Formula	Space group	System	Method	Result
antiperovskite Sr3GeO	Pnma	-	r2SCAN meta-GGA	maximum distance from Sr to its first-shell neighbors 2.569 Å
BaSr3O3	Imm2	(001)-plane biaxial strain: +1%	HSE06 hybrid DFT	maximum distance from Sr to its first-shell neighbors 2.472 Å
BaSrCuP2	Cmc21	(001)-plane biaxial strain: -1%	r2SCAN meta-GGA	maximum distance from Sr to its first-shell neighbors 3.385 Å; (001) out-of-plane strain 1.100 %
Sr2Nb2O7	Cmc21	-2% uniaxial strain along [100]	r2SCAN meta-GGA	maximum distance from Sr to its first-shell neighbors 3.130 Å; average Poisson strain 0.851 %
Sr2Bi2O2Se3	C2/m	P = 4 GPa	HSE06 hybrid DFT	maximum distance from Sr to its first-shell neighbors 2.460 Å; volume change -7.635 %
double perovskite Sr2YTaO6	-	P = 8 GPa	r2SCAN meta-GGA	maximum distance from Sr to its first-shell neighbors 2.873 Å; volume change -4.674 %
SrCaMg4Al4N8	P1	(001)-plane biaxial strain: +0.75%	HSE06 hybrid DFT	maximum distance from Sr to its first-shell neighbors 2.867 Å; (001) out-of-plane strain -0.433 %
SrAuO2	C2/m	-1.5% axial strain in the [010] direction	HSE06 hybrid DFT	maximum distance from Sr to its first-shell neighbors 2.584 Å; average Poisson strain 0.347 %
SrS3	Aea2	-	HSE06 hybrid DFT	maximum distance from Sr to its first-shell neighbors 3.501 Å
SrPdFeAs2	F222	+1.6% uniaxial strain along [001]	DFT (PBEsol)	maximum distance from Sr to its first-shell neighbors 3.511 Å; average Poisson strain -0.498 %
SrCaIrAuIn4	P1	(001)-plane biaxial strain: +2%	r2SCAN meta-GGA	maximum distance from Sr to its first-shell neighbors 3.695 Å; (001) out-of-plane strain -2.024 %
BaSrPbF6	Imm2	-2% axial strain in the [100] direction	HSE06 hybrid DFT	maximum distance from Sr to its first-shell neighbors 2.540 Å; average Poisson strain 0.628 %